We ran DFT (LDA) on Pt<sub>3</sub>In in No. 194 and found that its D(E) averaged from about 0.2 eV below to about 0.2 eV above E<sub>F</sub> is 0.850 states/eV per atom.
We ran DFT-r2SCAN on IrB<sub>2</sub> in No. 59 and found that its D(E) averaged from about 0.2 eV below to about 0.2 eV above E<sub>F</sub> is 0.255 states/eV per atom, its direction-averaged ω<sub>p</sub> is 5.526 eV and its product of resistivity and electron mean free path, averaged over directions is 11.20 10⁻¹⁶ Ω m².
When Mo<sub>2</sub>ZnC in No. 187 is calculated with DFT-PBEsol, the D(E) averaged from about 0.2 eV below to about 0.2 eV above E<sub>F</sub> is 0.416 states/eV per atom, the average electron speed at the Fermi level is 3.135 10⁵ m/s, the Voigt–Reuss–Hill shear modulus is 114.4 GPa, the aggregate Young's modulus Y (VRH) is 292.1 GPa, the C11 is 369.2 GPa and the C12 is 196.4 GPa.
We ran DFT (LDA) on ReB2 in R-3m and found that its D(E) averaged from about 0.2 eV below to about 0.2 eV above E<sub>F</sub> is 0.283 states/eV per atom.
We ran LDA (VWN) on Mg3Ru2Ag in P4/mmm and found that its D(E) averaged from about 0.2 eV below to about 0.2 eV above E<sub>F</sub> is 1.013 states/eV per atom, its spin polarization P close to the Fermi level is 1.11 % and its max. atomic spin moment m<sub>s</sub> is 0.428 Bohr magnetons.
When AlB2-type TiB<sub>2</sub> (biaxial ε<sub>∥</sub> = +1.2%, (10-10) plane) is calculated with r2SCAN-L, the D(E) averaged from about 0.2 eV below to about 0.2 eV above E<sub>F</sub> is 0.145 states/eV per atom, the ΔE vs. the undeformed cell is 4.407 meV atom⁻¹ and the average in-plane stress (σ<sub>xx</sub> + σ<sub>yy</sub>)/2 (tensile > 0) is 7.227 GPa.
When BaRu in P63/mmc is calculated with DFT-HSE06, the D(E) averaged from about 0.2 eV below to about 0.2 eV above E<sub>F</sub> is 0.886 states/eV per atom and the average electron speed at the Fermi level is 5.157 10⁵ m/s.
We ran PBEsol+D3 on TlGaS2 in I4/mcm and found that its D(E) averaged from about 0.2 eV below to about 0.2 eV above E<sub>F</sub> is 0.132 states/eV per atom.
We ran DFT (LDA) on ZrCoNiZn in No. 216 (+0.5% uniaxial strain parallel to [111]) and found that its D(E) averaged from about 0.2 eV below to about 0.2 eV above E<sub>F</sub> is 0.809 states/eV per atom, its average electron speed at the Fermi level is 3.210 10⁵ m/s, its ΔE vs. the undeformed cell is 0.184 meV atom⁻¹ and its uniaxial stress (tension positive) is 0.933 GPa.
We ran TM on PtB in Cmcm (on the lattice of NiB) and found that its D(E) averaged from about 0.2 eV below to about 0.2 eV above E<sub>F</sub> is 0.171 states/eV per atom and its average electron speed at the Fermi level is 8.820 10⁵ m/s.
When CoIr<sub>5</sub> in No. 123 is calculated with DFT-HSE06, the D(E) averaged from about 0.2 eV below to about 0.2 eV above E<sub>F</sub> is 0.640 states/eV per atom, the spin polarization P close to the Fermi level is -0.39 % and the max. atomic spin moment m<sub>s</sub> is 2.345 Bohr magnetons.
We ran SOGGA on RuCu<sub>3</sub>Al<sub>4</sub> in No. 123 and found that its D(E) averaged from about 0.2 eV below to about 0.2 eV above E<sub>F</sub> is 0.259 states/eV per atom.